{"compound": "W2Be3Si (331) surface", "space_group": "P4332", "method": "r2SCAN", "γ_surf [J/m^2]": 2.69}
{"compound": "BaMnO2 (11-21) surface", "space_group": "P3121", "method": "r2SCAN", "γ_surf [J/m^2]": 0.91}
{"compound": "Cs4Bi2O5", "space_group": "P21/m", "system": "(11-1) surface", "method": "r2SCAN+rVV10", "γ_surf [J/m^2]": 0.23}
{"compound": "LaBeB3O7 (110) surface", "space_group": "Pc", "method": "r2SCAN", "γ_surf [J/m^2]": 1.27}
{"compound": "CdIn2GeN4 (102) surface", "space_group": "I-42m", "method": "r2SCAN+rVV10", "γ_surf [J/m^2]": 1.83}
{"compound": "YAuGe (20-23) surface", "space_group": "P63mc", "method": "r2SCAN", "γ_surf [J/m^2]": 1.30}
{"compound": "Y2PdSn6 (110) surface", "space_group": "Cmmm", "method": "r2SCAN", "γ_surf [J/m^2]": 0.85}
{"compound": "In2Ti2O7 (331) surface", "space_group": "Fd-3m", "method": "r2SCAN", "γ_surf [J/m^2]": 0.96}
{"compound": "Ag2ZnSnTe2S2 (112) surface", "space_group": "Fmm2", "method": "r2SCAN+rVV10", "γ_surf [J/m^2]": 0.44}
{"compound": "GaTeBr", "space_group": "P3m1", "system": "(0001) surface", "method": "r2SCAN+D4", "γ_surf [J/m^2]": 0.14}
{"compound": "Cs2CrO4", "space_group": "Pnma", "system": "(010) surface, no spin", "method": "r2SCAN", "γ_surf [J/m^2]": 0.25}
{"compound": "Mg2WPt9 (111) surface", "space_group": "P4/mmm", "method": "r2SCAN", "γ_surf [J/m^2]": 2.14}